[r2SCAN+rVV10] V₂Tl₈O₉ [P3̄, No. 147]: total magnetic moment per atom = 0.0 μ_B/atom
[r2SCAN] Zn₂LiBO₄ [Pc, No. 7]: total magnetic moment per atom = 0.0 μ_B/atom
[r2SCAN] Cs₂BrClF₂ [Cmmm, No. 65]: total magnetic moment per atom = 0.0 μ_B/atom
[r2SCAN+rVV10] HgLi₂Cl₄ [I4̄2m, No. 121]: total magnetic moment per atom = 0.0 μ_B/atom
[r2SCAN+rVV10] Zr₂PI₂ [P3̄m1, No. 164]: total magnetic moment per atom = 0.0 μ_B/atom
[r2SCAN] CdBa₂Li₆ [P4/mmm, No. 123]: total magnetic moment per atom = 0.0 μ_B/atom
[r2SCAN+D4] CuBiLi₂I₆ [R3, No. 146]: total magnetic moment per atom = 0.0 μ_B/atom
[r2SCAN] ZrPS [P4/nmm]: total magnetic moment per atom = 0.0 μ_B/atom
[r2SCAN] TaGaZn₂N₄ [I4̄, No. 82]: total magnetic moment per atom = 0.0 μ_B/atom
[r2SCAN] KAsF₆ [F4̄3m, No. 216]: total magnetic moment per atom = 0.0 μ_B/atom
[r2SCAN+rVV10] cubic TaKO₃: total magnetic moment per atom = 0.0 μ_B/atom
[r2SCAN] HoCoIn5 [P4/mmm] (remark: 4f moments left out): total magnetic moment per atom = 0.0 μ_B/atom
[r2SCAN] In₂CdRh₃ [P3̄m1, No. 164]: total magnetic moment per atom = 0.0 μ_B/atom
[r2SCAN+rVV10] Re₂Sc₅C₇ [Cmmm, No. 65]: total magnetic moment per atom = 0.0 μ_B/atom
[r2SCAN+rVV10] Zr₅P₃Te₄ [P3̄m1, No. 164]: total magnetic moment per atom = 0.0 μ_B/atom
[r2SCAN] KBiMo2O8 [I222]: total magnetic moment per atom = 0.0 μ_B/atom
[r2SCAN+rVV10] Na7Co3Al4O14 [C2/m]: total magnetic moment per atom = 0.0 μ_B/atom
[r2SCAN+rVV10] CaRbBr₃ [Pnma, No. 62]: total magnetic moment per atom = 0.0 μ_B/atom
[r2SCAN] NaTmPb2 [I4/mmm] (remark: 4f moments left out): total magnetic moment per atom = 0.0 μ_B/atom
[r2SCAN] CaC [Cmcm]: total magnetic moment per atom = 0.0 μ_B/atom
[r2SCAN+rVV10] SrCl₂O₄ [C2/m, No. 12]: total magnetic moment per atom = 0.0 μ_B/atom
[r2SCAN] Mo₅GeB₂ [I4/mcm, No. 140]: total magnetic moment per atom = 0.0 μ_B/atom
[r2SCAN+rVV10] Sn₂Mg₂Th [P3̄m1, No. 164]: total magnetic moment per atom = 0.0 μ_B/atom
[r2SCAN+rVV10] Li2MgH4 [Imma]: total magnetic moment per atom = 0.0 μ_B/atom